Simulation summary

[r2SCAN] Zn2GeF8 [C2/m, #12]: heat capacity per unit mass at constant volume and 298 K = 0.635 kJ/(kg K)
[r²SCAN+U] Ni3(AsO4)2 [P-1, #2]: heat capacity per unit mass at constant volume and 298 K = 0.522 kJ/(kg K)
[r2SCAN] Ge3(PO4)F3 [P1, #1]: heat capacity per unit mass at constant volume and 298 K = 0.570 kJ/(kg K)
[r²SCAN+U] NbVF6 (niobium vanadium fluoride) [P-1, #2]: heat capacity per unit mass at constant volume and 298 K = 0.652 kJ/(kg K)
[r²SCAN+rVV10] Mg5MnSb4 (magnesium manganese antimonide) [P3m1, #156]: heat capacity per unit mass at constant volume and 298 K = 0.357 kJ/(kg K)
[r2SCAN] BaYGe4N7 [P63mc]: heat capacity per unit mass at constant volume and 298 K = 0.381 kJ/(kg K)
[r2SCAN] Zn3GaRhO6 (zinc gallium rhodium oxide) [R3m, #160]: heat capacity per unit mass at constant volume and 298 K = 0.450 kJ/(kg K)
[r²SCAN+rVV10] CsNdCdTe3 (cesium neodymium cadmium telluride) [Cmcm, #63]: heat capacity per unit mass at constant volume and 298 K = 0.190 kJ/(kg K)
[r2SCAN] Cu2(PO4)(OH) [P2_1/c, #14]: heat capacity per unit mass at constant volume and 298 K = 0.606 kJ/(kg K)
[r2SCAN] Ba3Ge2B6O16 [P-1, #2]: heat capacity per unit mass at constant volume and 298 K = 0.467 kJ/(kg K)
[r²SCAN+rVV10] K4ZnP2 (potassium zinc phosphide) [R-3m, #166]: heat capacity per unit mass at constant volume and 298 K = 0.587 kJ/(kg K)
[r²SCAN+U] Mg14NiMnO16 [P4/mmm]: heat capacity per unit mass at constant volume and 298 K = 0.841 kJ/(kg K)